r²SCAN run on La2Ti2O5Se2 [C2/m] finished: molar heat capacity at constant volume at 50 K = 47 J/(mol K), molar heat capacity at constant volume at 100 K = 119 J/(mol K), molar heat capacity at constant volume at 200 K = 198 J/(mol K), molar heat capacity at constant volume at 298 K = 231 J/(mol K), molar heat capacity at constant volume at 600 K = 262 J/(mol K), molar heat capacity at constant volume at 1000 K = 270 J/(mol K)
r2SCAN + spin-orbit coupling run on VTe [P4/nmm] finished: m_orb(V) for M ∥ [1 −1 0] = 0.013 μB
r2SCAN+rVV10 run on BiAlO3(11-20)/AlSb(110) finished: work of separation = 1.24 J/m^2, interfacial dipole = -1.71 eV
r2SCAN + spin-orbit coupling run on Ag2SiS3 [P21/c] finished: intrinsic Seebeck coefficient at 900 K with DOS scattering = -998 uV/K
r²SCAN run on BaMgCuGa [R3m] finished: abs(C_Q) for Mg = 15.1 MHz, highest ν_NQR(Mg) = 4.53 MHz, V_zz at the Cu nucleus = 5.65 ×10²¹ V/m², electric field gradient asymmetry η at the copper nucleus = 0.00, abs(C_Q) for Cu = 30.1 MHz, highest ν_NQR(Cu) = 15.0 MHz
GW (G0W0@r2SCAN) run on RhSbP [P21/c] finished: calculated smallest direct band-gap energy E_g,dir = 0.70 eV, calculated electronic band gap E_g with SOC included = 0.61 eV, calculated direct gap E_g,dir with spin-orbit coupling included = 0.65 eV
r²SCAN run on V4Rh5Pt4 [I4/m] finished: V_zz at the Pt nucleus = -6.14 ×10²¹ V/m², electric field gradient asymmetry η at the platinum nucleus = 0.75
r2SCAN+U+rVV10 run on Co(O2)F2 [P2/c] finished: electric field gradient asymmetry η at the cobalt nucleus = 0.02
r2SCAN+rVV10 and r2SCAN run on HfSnS3 [Pnma] finished: electron polaron effective mass = 1.3 m_e
r2SCAN+rVV10 run on BaYAuSeS2 [Cmcm], Mössbauer hyperfine parameters of 197Au finished: QS(Au) = -1.71 mm/s, V_zz at the Au nucleus = -14.1 ×10²¹ V/m², electric field gradient asymmetry η at the gold nucleus = 0.95
r2SCAN+rVV10 with HSE06 band edges run on Bi2MoO6(110) on a CsPbCl3(100) substrate (remark: this method missed its lab check) finished: E_c(film) - E_c(substrate) = 0.08 eV
r2SCAN + spin-orbit coupling run on Li3P7 [P212121] finished: undoped electrical conductivity over relaxation time at 900 K = 2e-05 ×10¹⁸ per Ω m s